According to DFT (LDA), trigonal Hg₂ZnSe₃ (P3m1) (pressure: 8 GPa) has a volume of 23.1 Å³/atom.